Simulation summary

At the DFT (r2SCAN) level, the 96 O atoms in amorphous InGaZnO4 of low density (5.53 g/cm³) (defect-free, quenched sample 3) (remark: not checked against measurements; a learned potential made the glass) shows an average initial-state O 1s binding energy shift of the 7 atoms bonded to 2 Ga and 1 Zn, relative to the average over all O atoms of -0.05 eV, an average initial-state O 1s binding energy shift of the 3 atoms bonded to 2 Ga and 2 Zn, relative to the average over all O atoms of 0.24 eV, an average initial-state O 1s binding energy shift of the 8 atoms bonded to 1 Ga and 2 Zn, relative to the average over all O atoms of -0.28 eV, an average initial-state O 1s binding energy shift of the 3 atoms bonded to 1 Ga and 3 Zn, relative to the average over all O atoms of 0.49 eV, an average initial-state O 1s binding energy shift of the 6 atoms bonded to 2 In and 1 Ga, relative to the average over all O atoms of 0.00 eV and a mean deviation of the initial-state 1s binding energy from the all-oxygen average for the 3 oxygen atoms bonded to 2 In, 1 Ga and 1 Zn of 0.06 eV.